DFT results

crystal, case, method, remark, result
N vacancy with added 2 F near the interface of Si3N4 on Si(001), at a depth of 0.1 Å in the Si from interface 1, HSE, one site in one model; this method missed its lab check, isotropic 29Si hyperfine parameter at the most spin-polarized atom in charge state 0 -260.3 MHz
B on Si's site with added H near the interface of SiO2 on Si(001), 3.7 Å into the Si from interface 1, HSE, one site in one model; the passivant doesn't stay bonded at the defect; its depth differs with its charge; this method missed its lab check, isotropic 29Si hyperfine parameter at the most spin-polarized atom in charge state -1 -178.5 MHz
"oxygen vacancy with incorporated fluorine near the interface of amorphous SiO2 on amorphous InGaZnO4, model 2", "within non-crystalline SiO2, 5.7 Å from interface no. 1", HSE, one site in one model; this method missed its lab check, isotropic 29Si hyperfine parameter at the most spin-polarized atom in charge state 0 -1158.7 MHz
an O vacancy near the interface of SiO2 on Si3N4, "1.4 Å into the amorphous SiO2 from interface 2, at a site bonded to 2 Si", HSE, one site in one model; this method missed its lab check, isotropic 29Si hyperfine parameter at the most spin-polarized atom in charge state +1 -1168.0 MHz
Ge vacancy near the interface of pseudomorphic Si0.75Ge0.25 on Si(001), "2.1 Å from interface 1 on the Si0.75Ge0.25 side, site with 4 Si neighbors", HSE, one site in one model; this method missed its lab check, isotropic 29Si hyperfine parameter at the most spin-polarized atom in charge state +1 -284.1 MHz
V_Si near the SiO2/Si0.75Ge0.25(110) interface (Si0.75Ge0.25 pseudomorphic to Si), "4.5 Å into Si0.75Ge0.25 from interface 2, local environment 1 Ge + 3 Si", HSE, one site in one model; this method missed its lab check, isotropic 29Si hyperfine parameter at the most spin-polarized atom in charge state +1 -202.5 MHz
a Si dangling bond (backed by two Si and one O) near the interface of Hf0.5Zr0.5O2/SiO2 on Si(001), "0.5 Å into the Si from interface 4, the lower (001) face of Si against SiO2", HSE, one site in one model; this method missed its lab check, isotropic 29Si hyperfine parameter at the most spin-polarized atom in charge state 0 -444.8 MHz
O vacancy with added 2 F near the interface of HfO2/SiO2 on Si0.75Ge0.25(001) strained to Si, "interface 1: top Si0.75Ge0.25(001) face/a-SiO2, site 0.1 Å into the SiO2", HSE, one site in one model; this method missed its lab check, isotropic 29Si hyperfine parameter at the most spin-polarized atom in charge state +1 -361.7 MHz